DFT results

Compound  Space group  Theory  Computed energy band gap [eV]
monoclinic Ga2Ge2O7  P21/c, No. 14  r2SCANh  3.99
MgHf4Nb6Sn4C8  R-3m  DFT-r2SCAN  0.00
tetragonal B2SbAs  I-42d, No. 122  HSE06+D3  1.48
rhombohedral Y2Pd6B  R-3m, No. 166  DFT-PBEsol  0.00
tetragonal Ag2CuPS4  P-42m, No. 111  DFT-HSE06  1.08
trigonal Be3ZnPo4  P3m1, No. 156  DD-RSH-CAM with spin-orbit coupling  1.11
orthorhombic Ba3Y2Ag2O5Te2  Cmc21, No. 36  DFT-r2SCAN  2.20
orthorhombic RaAg2GeS4  I222, No. 23  DD-r2SCANH with spin-orbit coupling  2.24
tetragonal BaBe2N2  I4/mcm, No. 140  DFT-HSE06  2.33
NbSnB  Cmcm  r2SCAN+rVV10  0.00
orthorhombic RbKLa2S4  Pnma, No. 62  r2SCAN+rVV10  2.94
rhombohedral ScInSe2  R-3m, No. 166  HSE06+D3  0.34
triclinic Nb11Mo6ReO48  P1, No. 1  DFT-HSE06  1.18
tetragonal ScTiSb  I4/mmm, No. 139  r2SCAN+rVV10  0.00
monoclinic KAgZnSiO4  Pc, No. 7  DFT-HSE06  3.27
monoclinic Ge5TeSe4  C2/m, No. 12  HSEsol  0.19
Ca2GeO4  Pnma  DFT-r2SCAN  4.29
Al8C3N4  Cm  r2SCANh  2.42
LiBa4B3N6  Im-3m  DFT-HSE06  3.27
monoclinic Ba2NiPtO6  P21/m, No. 11  r2SCAN+U  1.37
monoclinic Tl5Cu4Sc10S20  P2/m, No. 10  r2SCAN+rVV10  0.00
chalcopyrite BeSnAs2  I-42d  DD-RSH-CAM with spin-orbit coupling  1.20
orthorhombic GaZrF7  Pnma, No. 62  DFT-r2SCAN  6.41
orthorhombic BaAu2GeSe4  I222, No. 23  DFT-HSE06  1.04